Computed values

ruthenium monoaluminide [#221], freestanding 0.63 nm thick membrane with (110) surface orientation, made, 3 atomic layers, with 7.9 F atoms/nm² adsorbed in an ordered layer on the top face
functional: PBEsol on rescaled r2SCAN geometries
remark: this method missed its lab check on elements' work functions
WF (avg. of top and bottom faces): 4.98 eV

tungsten silicide [#139], freestanding 0.68 nm thick membrane with (110) surface orientation, made, 3 atomic layers, with 5.6 H atoms/nm² adsorbed in an ordered layer on the top face
functional: RPBE on rescaled r2SCAN geometries
remark: this method missed its lab check on elements' work functions
WF (avg. of top and bottom faces): 4.67 eV

an adlayer of OH on Al/Co-terminated CoAl(110), 0.91 nm² cell
functional: rev-vdW-DF2
remark: the surface itself rearranges
WF at 17.6 per nm²: 2.90 eV
average Bader charge per adsorbate at a coverage of 17.6 nm⁻²: -0.83 e

overlayer of SiCl species on the ZrSi2(021) slab terminated by Si atoms (bulk axes c < a < b), 0.92 nm² cell
functional: rev-vdW-DF2
WF at 8.7 per nm²: 5.25 eV
average Bader charge per adsorbate at a coverage of 8.7 nm⁻²: -0.17 e
WF at 9.8 per nm²: 5.55 eV
average Bader charge per adsorbate at a coverage of 9.8 nm⁻²: -0.13 e